Fr3Ag2Br7 [I4/mmm] | r2SCAN+rVV10 | average Bader volume per Fr atom: 41.9 Å³ | average Bader volume per Ag atom: 17.2 Å³ | average Bader volume per Br atom: 35.5 Å³
(C12H14N2)Br2 [P-1] | r2SCAN+rVV10 | average Bader volume per C atom: 10.5 Å³ | average Bader volume per H atom: 5.8 Å³ | average Bader volume per N atom: 10.4 Å³ | average Bader volume per Br atom: 41.9 Å³
RhPd [R-3m] | r²SCAN | average Bader volume per Rh atom: 14.0 Å³ | average Bader volume per Pd atom: 14.6 Å³
Ti3V2O9 [C2/c] | r2SCAN+U | average Bader volume per Ti atom: 6.8 Å³ | average Bader volume per V atom: 8.0 Å³ | average Bader volume per O atom: 12.1 Å³